First-principles data

YCu2BiO2Se2 [Cmm2, orthorhombic] / GW (G0W0@r2SCAN) / calculated band gap 1.76 eV
Hf2V3N5 [P-6m2] / N12-SX / calculated band gap 0.00 eV
KAgCrO4 [I-4, tetragonal] / SCAN0 / calculated band gap 4.17 eV
LiScZr2O6 [R3] / evGW@r2SCAN / calculated band gap 7.19 eV
Sr2Pt3LiAs4 [P-4m2], on the lattice of Sr2Pt3LiSb4 / HSE06 hybrid DFT / calculated band gap 0.00 eV
MoCo3Si5 [I-4m2] / SCAN+rVV10 / calculated band gap 0.00 eV
Cd2InSbO6 [R3], on the lattice of Mg2InSbO6 / HSE06 hybrid DFT / calculated band gap 3.31 eV
In3B2As5 [Imm2, orthorhombic] / HSE06 hybrid DFT / calculated band gap 0.57 eV
CaAg6Ge2 [P4/mmm], +2% biaxial strain in the (001) plane / r2SCAN meta-GGA / calculated band gap 0.00 eV
PdNiIn4 [P4/mmm, tetragonal] / HSE06 hybrid DFT / calculated band gap 0.00 eV
CuSbTe2 [Amm2] / r2SCAN meta-GGA / calculated band gap 0.00 eV
TiCo3Al5 [Imm2, orthorhombic], lattice fixed to that of TiPt3Al5 / DFT (PBEsol) / calculated band gap 0.00 eV